* an extra Ru atom in amorphous Ge2As3Se5, mean over cells' lowest sites: DD-PBE0 on r2SCAN geometries (remark: not checked against measurements; a learned potential made the glass; the guest binds to a flaw of the glass in some cells; charge or spin leaves the guest in some cells; a charge between them is left out, as it didn't stay on the guest; inside a band) (4+/2+) charge transition level above the VBM -0.22 eV
* a-In–Ga–Zn–O with cation ratio In:Ga:Zn = 2:1:3, In atom (with a share of the trapped electrons; neighbours O at 2.20, 2.28 and 2.45 Å; H at 2.43 Å; nearest metal Zn at 3.08 Å; 1.79 Å from the defect) at an O vacancy holding one H (charge -1; as H on metal; the missing O was bonded to 2 In, 1 Ga and 1 Zn; nearest metals In at 1.8 Å, In at 2.2 Å, Ga at 2.4 Å, Zn at 2.8 Å and Zn at 3.4 Å): r2SCAN (remark: a learned potential made the glass; it may ionize in a larger cell; metals trap two of the electrons, and in HSE06 such forms are almost never as stable as charge +1; includes a lasting rearrangement of the glass) excess s-electron population in the atomic sphere over that of the same atom in the absence of the defect 0.27